DFT results

compound & symmetry & functional & shear modulus (Hill average) [GPa] & Young's modulus (Hill average) [GPa] & elastic constant C11 [GPa] & elastic constant C12 [GPa] & elastic constant C13 [GPa] & elastic constant C33 [GPa] \\
\hline
Pd5Zn & P-62m, No. 189 & PET-MAD-S 1.6 (machine-learned potential) & 36.36 & 101.6 & 217.2 & 156.4 & 119.4 & 254.5 \\